Calculated properties

orthorhombic Ga3Al2NSb4 (Imm2) by PBE -> density of states N(E) averaged over approximately E_F ± 0.2 eV 0.132 states/eV per atom
cubic PbGe (lead germanide) (F-43m) by PBEsol -> density of states N(E) averaged over approximately E_F ± 0.2 eV 0.199 states/eV per atom, ⟨v_F⟩ 8.115 10⁵ m/s
A15 V3Ge (Pm-3n) by PBEsol (remark: doubtful: the average over energy may be far from the value at the Fermi level itself, and can even change the other way) -> density of states N(E) averaged over approximately E_F ± 0.2 eV 1.534 states/eV per atom
hexagonal WVS2Te2 (P-6m2) by optB86b-vdW -> density of states N(E) averaged over approximately E_F ± 0.2 eV 0.401 states/eV per atom, spin polarization near the Fermi level -32.32 %, largest single-site spin moment (m_max) 0.683 μ_B